r2SCAN+rVV10 run on O/Pt(111) with 30.0 O atoms nm⁻² adsorbed on the originally clean surface, 0.80 nm² supercell (remark: a rebuilt layer, which a real surface needn't reach; from a provisional projection; r2SCAN+rVV10's magnetism here may be an artefact) finished: mean ICOHP of the intact back bonds to Pt before the modification (lifted surface Pt bonded to 6 O of the added atoms) = -1.17 eV, mean ICOHP of the intact back bonds to Pt after the modification (lifted surface Pt bonded to 6 O of the added atoms) = -0.03 eV